Calculated properties

Task: estimate the rev-vdW-DF2 result for HCOOH(ads) → CHOH(ads) + O(ads) on the Ru(0001) surface (remark: not checked against measurements).
Answer: reaction energy (each species adsorbed separately) -0.61 eV

Task: estimate the rev-vdW-DF2 result for BH<sub>2</sub>Br(ads) → BH<sub>2</sub>(ads) + Br(ads) on the Mo(321) surface (remark: not checked against measurements).
Answer: reaction energy (each species adsorbed separately) -1.50 eV